Task: estimate the r²SCAN + spin-orbit coupling result for BaIn2SnBr6 (R3).
Answer: spin splitting ΔE$_{VB}$ 27 meV, valence-band spin-splitting coefficient α 0.29 eV Å and conduction-band spin splitting 0.00 meV